Calculated properties

At the DFT (r2SCAN) level, Y7Fe16Co6 in Fm-3m shows a maximum on-site magnetic moment of 2.78 Bohr magnetons, a saturation magnetization of 1.18 T, an absolute spin polarisation at the Fermi level of 52 % and an energy of the lowest non-ferromagnetic order relative to the ferromagnetic state of 198.4 meV per magnetic atom.

According to DFT (r2SCAN), FeBe5 in P-3m1, trigonal has a maximum on-site magnetic moment of 2.37 Bohr magnetons, a saturation magnetization of 0.50 T, an absolute spin polarisation at the Fermi level of 14 % and an energy of the lowest non-ferromagnetic order relative to the ferromagnetic state of 24 meV per magnetic atom.